intermediate in the aqueous cleavage of the Ge-F bond of Ge(OH)3-F by OH⁻, 3 further explicit waters, etchant at 1 mol/L, associative path; at this point: adduct; ωB97M-V/SMD//B3LYP-D4; Wiberg bond index of the Ge–F bond to the leaving group: 0.45; net atomic charge of the germanium centre from intrinsic atomic orbitals: 1.75 e; q_IAO(leaving F): -0.67 e
first transition state in the aqueous cleavage of the Ge-F bond of [GeF4-F]⁻ by water, 3 further explicit waters, in pure water, associative path; at this point: Ge-O forms; ωB97M-V/SMD//B3LYP-D4; Wiberg bond index of the Ge–F bond to the leaving group: 0.61; net atomic charge of the germanium centre from intrinsic atomic orbitals: 1.96 e; q_IAO(leaving F): -0.58 e
intermediate in the aqueous cleavage of the Ge-F bond of [GeF4-F]⁻ by water (helped by HF), 3 further explicit waters, etchant at 1 mol/L, associative path; at this point: adduct; ωB97M-V/SMD//B3LYP-D4; Wiberg bond index of the Ge–F bond to the leaving group: 0.48; net atomic charge of the germanium centre from intrinsic atomic orbitals: 1.88 e; q_IAO(leaving F): -0.60 e; Wiberg bond order of the new Ge–O bond: 0.43